DFT results

Calculations on reacted O2 (split into O (on Si) and H2NO (with NH2 from the slab, with no bond to the surface)) on β-Si3N4(10-10) with 4.5 NH2 and 4.5 NH per nm² (coverage 0.76 per nm²) with r2SCAN on r2SCAN+rVV10 geometries (remark: other products may be lower) yield a shift of the vacuum level by the adsorbate (relative to the adsorbate-free surface) of 0.22 eV.